Calculated properties

An O atom (neighbours Ga at 1.82 Å (which has 5 O), Zn at 1.87 Å (4 O), Zn at 1.95 Å (5 O)) in non-crystalline In–Ga–Zn oxide with [In]:[Ga]:[Zn] = 2:1:2 (defect-free, melt-quenched sample 2) was studied in r2SCAN (remark: not checked against measurements; a learned potential made the glass), where its initial-state O 1s binding-energy shift (relative to its element's mean in the defect-free film) equals -0.40 eV.
interstitial O in a TiN(001)/m-HfO$_2$(010)/TiN(001) stack with an excess of 7.5 O per nm² (m-HfO$_2$, interface 2, distance to outer electrode plane 9.9 Å, defect density 9.4×10¹³/cm²) was studied in LAK (remark: one site in one model), where its charge state at the electrode's Fermi level equals -2 e, its number of Bader electrons that the electrode gains from the defect equals -0.70 and its Bader charge of the O atom equals -1.35 e.
Within HSE06, gold on the gallium site in GaAs (remark: spin-orbit coupling matters here, and is left out; less sure for a partly filled d or f shell) is found to have a transition level above valence band (0/-1) of 0.51 eV, a transition level below conduction band (0/-1) of 0.84 eV, a transition level above valence band (-1/-2) of 0.81 eV and a transition level below conduction band (-1/-2) of 0.55 eV. In experiments on GaAs (F-43m), the defect level above the valence band is 0.397 eV (for Au, acceptor, substitutional, DLTS) and the defect level above the valence band is 0.4 eV (for Au, acceptor, Hall effect).
Within r2SCAN, an In atom (bonded to 6 O at 2.10 to 2.52 Å) in a-InGaZnO$_4$ obtained at a quenching rate of 3 K ps⁻¹ (defect-free, melt-quenched sample 4) (remark: such values missed their lab check, which had only other elements; a learned potential made the glass) is found to have a quadrupole coupling C_Q of ¹¹⁵In of 231 MHz and a field-gradient asymmetry η of 0.53.
The band of the rock of BH2 bonded to Ge and Si (mixed with the twist of BH2 bonded to Ge and Si; one mode per cell) at the reacting site after the step B2H6(g) → BH3* + BH3(g) (at the two atoms of one dimer (bare Si and bare Ge)) on otherwise H-covered Si(001)-2×1 (2.4 nm² cell) was studied in r2SCAN+rVV10 (remark: the product may have lower forms), where its harmonic wavenumber equals 606 cm-1 and its harmonic wavenumber with D in place of H equals 470 cm-1.
Substitutional As on the N site at the (11-20) prismatic stacking fault in GaN (P6$_3$mc, #186) (R = 1/2[1-101], q = 0) was studied in HSE06 on r2SCAN geometries (remark: not checked against measurements), where its segregation energy (on the site nearest the fault plane, negative if bound) equals -0.393 eV.
Iodine in an interstitial position in Ir (Fm-3m, #225) (lowest-energy site, I coordinated by 6 Ir) was studied in r2SCAN (remark: rough, from a coarse k-mesh), where its relaxation volume equals 35.2 Å³.
The etch step *NbOF2 + *F → NbOF3(g) (the Nb is an adatom, and takes F from the terrace) on Nb(110) with 0.8 F/nm² on the terrace (1.23 nm² slab cell) was studied in rev-vdW-DF2//r2SCAN+rVV10 (remark: not checked against measurements; its electronic state is in doubt; the saddle may be that of another motion), where its activation barrier equals 0.50 eV, its reverse barrier (from the adsorbed products) equals 0.03 eV and its overall barrier (largest rise from any state to a later one, desorption included) equals 3.21 eV.
Within LAK on r2SCAN geometries, a Ga atom (neighbours O at 1.85, 1.89, 1.91 and 2.28 Å; H at 1.59 Å; nearest metal Ga at 2.91 Å; 1.59 Å from the defect) at an O vacancy holding one H (charge +1; as H on metal; the missing O was bonded to 3 Ga; nearest metals Ga at 1.8 Å, Ga at 2.0 Å, Ga at 2.3 Å, Ga at 3.1 Å and Ga at 3.2 Å) in amorphous Ga$_2$O$_3$ (remark: such values missed their lab check; a learned potential made the glass) is found to have a quadrupole coupling C_Q of ⁷¹Ga of -19.6 MHz and a field-gradient asymmetry η of 0.19.
Within ωB97M-V//ωB97X-D3(BJ), the gas-phase dissociation RhCp(SMe2)⁻ → RhCp⁻ + Me2S (remark: not checked against measurements) is found to have a dissociation energy at 0 K of 1.32 eV.
Within HSE06, O-vacancy defect near the interface of an amorphous HfO$_2$ film on amorphous In$_3$GaZn$_2$O$_8$ (1.2 Å into the amorphous HfO2 from interface 2, total charge +2, reaction: H in the O vacancy + H on a nearby anion → the vacancy + H2) (remark: one path at one site in one model; an end point may not be fully relaxed; may include a change elsewhere in the stack; the reactants have a lower arrangement; not checked against measurements) is found to have a forward barrier of 0.72 eV and a reaction energy (final less initial state) of 0.38 eV.
the reaction SiH3N(CH3)2* → N(CH3)2* + SiH3* on Si-terminated tetragonal MoSi2(112) precovered with 12.1 O per nm² (slab cell with a surface area of 1.24 nm²) was studied in rev-vdW-DF2 (remark: this method missed its lab check on clean surfaces' barriers; the layer has a lower arrangement that the search missed; the surface itself rearranges; may include a further rebuilding of the surface; any barrier to entering the layer is left out), where its energy of the transition state relative to the gas-phase reactant equals -0.14 eV.